{"compound": "PdPtLiZn", "space_group": "I4/mmm, No. 139", "method": "r²SCAN", "c44 [GPa]": 72.59, "polycrystalline Poisson's ratio ν (Hill average)": 0.310, "polycrystalline longitudinal elastic wave velocity v_l [km/s]": 4.230, "transverse sound velocity v_t of the polycrystalline aggregate [km/s]": 2.219, "Θ_D (elastic) [K]": 311.4}
{"compound": "Pb2CuO2ClBr", "space_group": "I4mm, No. 107", "method": "MACE-MPA-0 (machine-learned potential)", "c44 [GPa]": 6.08, "polycrystalline Poisson's ratio ν (Hill average)": 0.262, "polycrystalline longitudinal elastic wave velocity v_l [km/s]": 2.562, "transverse sound velocity v_t of the polycrystalline aggregate [km/s]": 1.454, "Θ_D (elastic) [K]": 174.1}
{"compound": "Sc3Tl", "space_group": "Pm-3m, No. 221", "method": "PBEsol", "c44 [GPa]": 36.01, "polycrystalline Poisson's ratio ν (Hill average)": 0.301, "polycrystalline longitudinal elastic wave velocity v_l [km/s]": 4.106, "transverse sound velocity v_t of the polycrystalline aggregate [km/s]": 2.192, "Θ_D (elastic) [K]": 259.1}
{"compound": "K2MnBr4", "space_group": "I4/mmm", "method": "MACE-MPA-0 (machine-learned potential)", "remark": "not the ground state", "c44 [GPa]": 6.47, "polycrystalline Poisson's ratio ν (Hill average)": 0.307, "polycrystalline longitudinal elastic wave velocity v_l [km/s]": 2.936, "transverse sound velocity v_t of the polycrystalline aggregate [km/s]": 1.550, "Θ_D (elastic) [K]": 158.8}
{"compound": "Ti4RuPt", "space_group": "P4/mmm, No. 123", "method": "MACE-MPA-0 (machine-learned potential)", "c44 [GPa]": 75.01, "polycrystalline Poisson's ratio ν (Hill average)": 0.330, "polycrystalline longitudinal elastic wave velocity v_l [km/s]": 5.621, "transverse sound velocity v_t of the polycrystalline aggregate [km/s]": 2.832, "Θ_D (elastic) [K]": 378.3}
{"compound": "Rb2InAuH6", "space_group": "I4/mmm", "method": "PET-MAD-S 1.6 (machine-learned potential)", "c44 [GPa]": 27.70, "polycrystalline Poisson's ratio ν (Hill average)": 0.180, "polycrystalline longitudinal elastic wave velocity v_l [km/s]": 3.459, "transverse sound velocity v_t of the polycrystalline aggregate [km/s]": 2.160, "Θ_D (elastic) [K]": 288.0}
{"compound": "BaMnZnF6", "space_group": "P312, No. 149", "method": "MACE-MPA-0 (machine-learned potential)", "c44 [GPa]": 26.23, "polycrystalline Poisson's ratio ν (Hill average)": 0.342, "polycrystalline longitudinal elastic wave velocity v_l [km/s]": 4.478, "transverse sound velocity v_t of the polycrystalline aggregate [km/s]": 2.196, "Θ_D (elastic) [K]": 285.7}
{"compound": "NaPb4Ta3O12", "space_group": "Im-3m", "method": "PBEsol", "c44 [GPa]": 57.42, "polycrystalline Poisson's ratio ν (Hill average)": 0.290, "polycrystalline longitudinal elastic wave velocity v_l [km/s]": 4.986, "transverse sound velocity v_t of the polycrystalline aggregate [km/s]": 2.712, "Θ_D (elastic) [K]": 378.8}
{"compound": "La6MoO12", "space_group": "R-3, No. 148", "method": "PET-OMat-S (machine-learned potential)", "c44 [GPa]": 52.71, "polycrystalline Poisson's ratio ν (Hill average)": 0.305, "polycrystalline longitudinal elastic wave velocity v_l [km/s]": 5.619, "transverse sound velocity v_t of the polycrystalline aggregate [km/s]": 2.974, "Θ_D (elastic) [K]": 391.3}
{"compound": "Zn6S5Te", "space_group": "R3, No. 146", "method": "Stillinger-Weber (force field)", "c44 [GPa]": 26.46, "polycrystalline Poisson's ratio ν (Hill average)": 0.330, "polycrystalline longitudinal elastic wave velocity v_l [km/s]": 5.171, "transverse sound velocity v_t of the polycrystalline aggregate [km/s]": 2.605, "Θ_D (elastic) [K]": 313.4}
{"compound": "Fe2Ru9Ag", "space_group": "P4/mmm, No. 123", "method": "PET-OMat-S (machine-learned potential)", "c44 [GPa]": 161.6, "polycrystalline Poisson's ratio ν (Hill average)": 0.258, "polycrystalline longitudinal elastic wave velocity v_l [km/s]": 6.014, "transverse sound velocity v_t of the polycrystalline aggregate [km/s]": 3.435, "Θ_D (elastic) [K]": 476.1}
{"compound": "Mg7MnO8", "space_group": "P4/mmm", "method": "rigid-ion Morse (force field)", "c44 [GPa]": 100.5, "polycrystalline Poisson's ratio ν (Hill average)": 0.250, "polycrystalline longitudinal elastic wave velocity v_l [km/s]": 8.789, "transverse sound velocity v_t of the polycrystalline aggregate [km/s]": 5.073, "Θ_D (elastic) [K]": 786.2}
{"compound": "PdCu2Ag", "space_group": "P4/mmm", "method": "EAM (force field)", "c44 [GPa]": 62.59, "polycrystalline Poisson's ratio ν (Hill average)": 0.391, "polycrystalline longitudinal elastic wave velocity v_l [km/s]": 4.179, "transverse sound velocity v_t of the polycrystalline aggregate [km/s]": 1.770, "Θ_D (elastic) [K]": 246.5}
{"compound": "MgYRh2Ge2", "space_group": "P-3m1, No. 164", "method": "MACE-MPA-0 (machine-learned potential)", "c44 [GPa]": 49.15, "polycrystalline Poisson's ratio ν (Hill average)": 0.279, "polycrystalline longitudinal elastic wave velocity v_l [km/s]": 4.864, "transverse sound velocity v_t of the polycrystalline aggregate [km/s]": 2.693, "Θ_D (elastic) [K]": 341.2}
{"compound": "Sc4Sb2PS", "space_group": "P4/mmm, No. 123", "method": "PET-OMAD-S (machine-learned potential)", "c44 [GPa]": 31.36, "polycrystalline Poisson's ratio ν (Hill average)": 0.260, "polycrystalline longitudinal elastic wave velocity v_l [km/s]": 5.600, "transverse sound velocity v_t of the polycrystalline aggregate [km/s]": 3.188, "Θ_D (elastic) [K]": 380.8}
{"compound": "ordered W0.5Mo0.5Ni", "space_group": "P4/mmm, No. 123", "method": "SevenNet-l3i5 (machine-learned potential)", "c44 [GPa]": 125.1, "polycrystalline Poisson's ratio ν (Hill average)": 0.379, "polycrystalline longitudinal elastic wave velocity v_l [km/s]": 5.290, "transverse sound velocity v_t of the polycrystalline aggregate [km/s]": 2.333, "Θ_D (elastic) [K]": 330.5}